First-principles data

[hybrid DFT (HSE06)] wurtzite GaN (space group P63mc), Li on Ga's site next to O on N's site, charge +1, spin 1, about C1 symmetry, nucleus: N with 3 Ga at 1.95 Å and 1 Li at 2.31 Å, with the most spin, mean of 2 alike: principal component of A(¹⁴N) with the smallest absolute value = -4.50 MHz, principal component of A(¹⁴N) with the second-largest magnitude = -4.91 MHz, largest-magnitude principal value of the ¹⁴N hyperfine tensor = 47.6 MHz, core spin-polarisation contribution to the ¹⁴N Fermi contact term = -17.8 MHz